Computed values

| Crystal | Space group | Functional | Mean atomic volume [Å³ per atom] |
|---|---|---|---|
| Cs<sub>2</sub>Al<sub>2</sub>SO<sub>3</sub> | R-3m | PBE | 21.1 |
| Sn<sub>2</sub>S<sub>2</sub>SeTe | P3m1 | PBE+D3(BJ) | 25.3 |
| W<sub>4</sub>Ti | R-3m | PBEsol | 15.6 |
| Ir<sub>4</sub>GeSi<sub>3</sub> | Pm | PBE | 14.9 |